First-principles data

## elemental silicon (Si), complex of S at a substitutional site and N in an interstitial position (S(Si)–N(i)), charge 0, spin 1/2, about Cs symmetry, nucleus: Si with 4 Si at 2.36 to 2.37 Å, 5.91 Å from the atom with the most spin, mean of 2 alike
r²SCAN on HSE06 geometries results
remark: the cell is far too small for this state; the isotropic part lacks core polarization
isotropic ²⁹Si hyperfine coupling a: -19.8 MHz
axial ²⁹Si hyperfine coupling b (A∥ = a + 2b): -0.65 MHz

## 4H-SiC (P63mc), Be on Si's site next to Ti on Si's site, 4H polytype, charge -1, spin 1/2, on the hexagonal site of Si and the quasi-cubic site of Si, about C1 symmetry, nucleus: Si with 4 C at 1.86 to 1.90 Å, 1.86 Å from the atom with the most spin, the highest in isotropic coupling's size of 3 such
PBEsol on HSE06 geometries results
remark: the isotropic part lacks core polarization
isotropic ²⁹Si hyperfine coupling a: 17.4 MHz
axial ²⁹Si hyperfine coupling b (A∥ = a + 2b): -0.81 MHz